DFT results

According to r²SCAN, silicon-site titanium complexed with silicon-site beryllium (Ti_Si–Be_Si) in 4H-carborundum (P63mc, #186) (ground-state structure at each charge state q) (remark: not checked against measurements) has a relaxation volume of the defect with charge -2, electron chemical potential at the VBM of 4.4 Å³, a relaxation volume in charge state -2 with the Fermi level at the conduction band minimum of 3.6 Å³, a formation energy shift per percent of tensile biaxial (001) strain, q = -2, at E_F = E_V of -115 meV/%, a lowest slope of formation energy vs. tensile strain among defect orientations, uniaxial stress along [100], charge -2, Fermi level at the valence band maximum of -56 meV/% and a max ∂E_form/∂ε for [100] uniaxial stress, tension positive, maximum taken over orientations, charge state q = -2, ε_F = VBM of -41 meV/%.